Calculated properties

Task: estimate the HSE06 result for BaYCuSe3 (Cmcm, orthorhombic) (-1% biaxial strain in the (001) plane).
Answer: calculated band gap 1.8 eV

Task: estimate the HISS+SOC result for Hg3NBr3 (Pm, monoclinic) (on the lattice of Hg3NI3).
Answer: calculated direct band gap 1.844 eV

Q: What does LDA give for Ba2SrO3 (Cmcm, orthorhombic)?
A: The calculated direct band gap is 2.594 eV.

Task: estimate the r²SCAN result for Ta3WCo2 (Fmm2, orthorhombic) (+1.5% biaxial strain in the (001) plane, other dimensions held).
Answer: DOS within ~0.2 eV of EF 0.828 states/eV per atom, strain energy Es 11.16 meV atom⁻¹ and average of the two in-plane principal stresses (tension taken as positive) 7.752 GPa